DFT results

Ga1 In2 N4 Sc1 (112̄0) surface (space group R3̄m), t_film = 4.8 Å | r2SCAN0 (remark: doubtful: the step to a band edge, which was taken from another method's bands, may not hold here) | ionization energy: 5.02 eV
Al1 In2 N4 Sc1 (010) surface (space group Cm), t_film = 8.5 Å | DFT-PBEsol | ionization energy: 4.92 eV